Calculated properties

ZrTi2C3 (space group No. 164); r2SCAN+rVV10; enthalpy of formation -0.96 eV/atom
Sc3B2C3 (space group Cmmm); DFT-r2SCAN; magnetic moment per atom 0.00 μB per atom
GeV16S24 (space group No. 2); DFT-r2SCAN; average surface energy γ_avg of the Wulff particle 0.31 J m⁻²; area fraction of the dominant facet family in the Wulff shape 66 %; flatness of the crystal's equilibrium form 3.24; elongation of the crystal's equilibrium form 1.62; degree of sphericity of the equilibrium crystal habit 0.63; formation energy of a 5-nanometer particle -1.128 eV/atom
Ni9Pd2B10 (space group No. 221); DFT-r2SCAN; magnetic moment per atom 0.00 μB per atom
Cs2In6Ge3Te14 (space group No. 164); r2SCAN+rVV10; compression modulus 19 GPa
LiCu3HfS4 (space group P-43m); DFT-HSE06; computed energy band gap 3.16 eV
Nb4N5 (space group No. 87), (001) surface plane, sites: 1; RPA, on RPBE's structures; H adsorption energy (RPA) 0.11 eV
Eu3ClF6 (space group No. 176); DFT-r2SCAN; mass density 6.13 g cm⁻³; energy above the convex hull of competing phases -23 meV/atom; cohesive energy of the solid 5.35 eV/atom; density of states at the Fermi energy 1.51 per eV per atom
InVO4-III, (011) surface plane; DFT-r2SCAN; ionisation energy 7.91 eV
NaSr4O4F (space group No. 87); DFT-r2SCAN; shallow-donor binding energy in the hydrogenic effective-mass approximation 44.01 meV; effective Bohr radius of a hydrogenic donor 11.5 angstrom; static relative permittivity εr screening a point charge 14.2
MgSi4C4O (space group No. 156); r2SCAN+rVV10; compression modulus 210 GPa
BeHf4Zr2Cl12 (space group No. 1); r2SCAN+rVV10; enthalpy of formation -1.88 eV/atom
MgPt2Al (space group I4/mmm); r2SCAN+rVV10; enthalpy of formation -0.97 eV/atom
CsCo4O8 (space group No. 194); DFT-r2SCAN (remark: the magnetic order is undecided); magnetic moment per atom 0.08 μB per atom
chalcopyrite CuAlSe2 (space group No. 122); r2SCAN+rVV10, with faces that a learned potential relaxed and DFT didn't; 5 nm particle formation energy from slabs optimized with a machine learning potential rather than DFT -0.626 eV/atom
Chevrel-phase MgMo3Se4 (space group No. 2); DFT-r2SCAN; average volume per atom 20.4 Å³/atom
LaCuSb (space group No. 194); DFT-r2SCAN; mass density 7.22 g cm⁻³; energy above the convex hull of competing phases 93 meV/atom; cohesive energy of the solid 4.39 eV/atom; density of states at the Fermi energy 0.10 per eV per atom
Os2MnSi (space group No. 225); DFT-r2SCAN; enthalpy of formation -0.32 eV/atom
ordered Na3Sb0.5P0.5 (space group No. 141); DFT-HSE06; computed energy band gap 1.23 eV
Na6MgScAl3SnO12 (space group No. 5); DFT-r2SCAN; average volume per atom 10.4 Å³/atom
Au4In3Sb3 (space group P3m1), (0001) surface; DFT-r2SCAN; specific surface energy 0.36 J m⁻²
KGaTe2 (space group No. 122); r2SCAN+rVV10; average volume per atom 35.1 Å³/atom
chalcostibite CuSbS2 (space group Pnma); rev-vdW-DF2; magnetic moment per atom 0.00 μB per atom
RbB5C (space group P4/m); r2SCAN+rVV10; average volume per atom 10.3 Å³/atom
Li4MgGa2SnO8 (space group No. 96), (001) surface plane; DFT-r2SCAN; specific surface energy 0.95 J m⁻²
Sc2Se (space group No. 62); DFT-r2SCAN; mass density 4.56 g cm⁻³; energy above the convex hull of competing phases 89 meV/atom; cohesive energy of the solid 4.66 eV/atom; density of states at the Fermi energy 0.84 per eV per atom
NaZr8In4Al2N4 (space group No. 25); DFT-PBEsol; magnetic moment per atom 0.00 μB per atom
Ca2MgSc2HfO8 (space group P21/c); HSEsol; enthalpy of formation -3.47 eV/atom
Cu3VTe4 (space group No. 156), (10-11) surface plane; r2SCAN+rVV10; specific surface energy 0.40 J m⁻²
KFe5Si2O12 (space group C2); r2SCAN+U; magnetic moment per atom 0.00 μB per atom
HgIn4Ge4Si5As6 (space group No. 9); DFT-r2SCAN; enthalpy of formation -0.09 eV/atom
CaSn3Te4 (space group No. 217); DFT-r2SCAN; enthalpy of formation -0.66 eV/atom